Computed values

| Crystal | Space group | Method | Remark | Result |
|---|---|---|---|---|
| GePb5C2 | Pm | WC | doubtful: the k-mesh, or the interpolation on it, may be too coarse | density of states within about 0.2 eV of the Fermi level 0.407 states/eV per atom |
| Ba3Lu2O6 | I4/mmm | DFT-r2SCAN | - | lattice constant a 4.307 Å; lattice constant c 21.43 Å; density 7.165 g/cm³; mean distance to the nearest neighbour 2.269 Å |